First-principles data

Q: What does r2SCAN+rVV10 give for a (001)-oriented Ge1 Sc2 surface (P4/nmm, tetragonal) (7.4 Å thick)?
A: The DOS near E_F (about ±0.2 eV) is 0.376 states/eV per atom.

Q: What does PBEsol give for a (001)-oriented Ni1 Pt3 Ta1 surface (C2/c, monoclinic) (6.7 Å thick)?
A: The DOS near E_F (about ±0.2 eV) is 0.935 states/eV per atom.